When Zn₃Pt₄PdMg₂ (Pmm2, No. 25) is calculated with r²SCAN, the net magnetic moment is 0.0 μB per atom. We ran r²SCAN+rVV10 on WKO₂N (P4mm, No. 99) and found that its net magnetic moment is 0.0 μB per atom. When Pb₂Li₃ (P4/mmm, No. 123) is calculated with r²SCAN, the net magnetic moment is 0.0 μB per atom. We ran r²SCAN+rVV10 on TaSeS (P3̄m1, No. 164) (remark: the magnetic order is undecided) and found that its net magnetic moment is 0.3 μB per atom.